| Crystal | System | Functional | Remark | Result |
|---|---|---|---|---|
| a-SiO₂ surface at a coverage of 4.1 OH/nm² | band of the twist of CH2 bonded to two C (mixed with the twist of CH2 bonded to C and Si; one mode per cell) at the reacting site before the step O-H* + O-Si(nPr)Cl2* → (O)2Si(nPr)Cl* + HCl (earlier: Si(nPr)Cl3 binds at O-H and loses Cl as HCl), lateral cell size 1.5 nm² | DFT (PBEsol) | not checked against measurements; one small patch, and a learned potential made the glass | absolute IR intensity A per cell (E-field perpendicular to the surface) 0.3 km/mol |
| a-Si₃N₄ surface (4.3 NH₂ nm⁻², 4.3 NH nm⁻²) | band of the antisymmetric Hf-Cl stretch of Cl bonded to Hf (mixed with the Hf-N stretch of NH2 bonded to Hf and Si; one mode per cell) at the reacting site after the step N-H* + HfCl4 → N-HfCl3* + HCl, lateral cell size 1.2 nm² | r2SCAN+rVV10 | not checked against measurements; one small patch, and a learned potential made the glass; the product may have lower forms; less sure, as it couples to atoms that were held | absolute IR intensity A per cell (E-field perpendicular to the surface) 18 km/mol |
| otherwise H-terminated Si(110) | band of the antisymmetric Si-H stretch of SiH3 bonded to Si (one mode per cell) at the reacting site after the step Si2H6(g) → SiH3* + SiH3* (at two bonded surface atoms (bare Si and bare Ge)), lateral cell size 1.3 nm² | rev-vdW-DF2 | not checked against measurements; the product may have lower forms | absolute IR intensity A per cell (E-field perpendicular to the surface) 1.5 km/mol |
| bare amorphous InGaZnO₄ | band of the antisymmetric C-H stretch of CH3 bonded to Ga (2 modes per cell) at the reacting site before the step AlMe2* → AlMe* + Me* (earlier: AlMe3 monomer dissociates at its bond to Me), lateral cell size 1.2 nm² | rev-vdW-DF2 | not checked against measurements; one small patch, and a learned potential made the glass | absolute IR intensity A per cell (E-field perpendicular to the surface) 0.5 km/mol |
| a-HfO₂ surface at a coverage of 6.7 OH/nm² | band of the bend of OH bonded to two Hf (the 4th highest in wavenumber of 4 such; one mode per cell) at the reacting site before the step O-H* + HfCl4 → O-HfCl3* + HCl, lateral cell size 1.2 nm² | rev-vdW-DF2 | not checked against measurements; one small patch, and a learned potential made the glass; less sure, as it couples to atoms that were held | absolute IR intensity A per cell (E-field perpendicular to the surface) 24 km/mol |
| Ru(0001), with a quarter layer of O in hcp hollows (2×2) | band of the Hf-N stretch of N bonded to two C, Hf and Ru (mixed with the skeletal bend at N bonded to two C, Hf and Ru; one mode per cell) at the reacting site after the step Hf(NMe2)4 → Hf(NMe2)3* + NMe2*, lateral cell size 1.0 nm² | DFT (PBEsol) | not checked against measurements; the product may have lower forms | absolute IR intensity A per cell (E-field perpendicular to the surface) 4.3 km/mol |
| otherwise H-covered Ge(001)-2×1 | band of the symmetric B-H stretch of BH2 bonded to two Ge (one mode per cell) at the reacting site after the step B2H6(g) → BH3* + BH3(g) (at the two atoms of one dimer (bare Ge and bare Ge)), 2.6 nm² cell | rev-vdW-DF2 | not checked against measurements; the product may have lower forms | absolute IR intensity A per cell (E-field perpendicular to the surface) 20 km/mol |
| amorphous Al2O3 with 7.2 OH per nm² | band of the Al-O stretch of O bonded to two Al and Hf (one mode per cell) at the reacting site after the step O-H* + HfCl4 → O-HfCl3* + HCl, 1.1 nm² cell | DFT (PBEsol) | not checked against measurements; one small patch, and a learned potential made the glass; other bonds also changed, which the equation doesn't show; the product may have lower forms; rough, from few k-points | integrated IR absorption intensity per cell, summed over both in-plane polarisations 150 km/mol |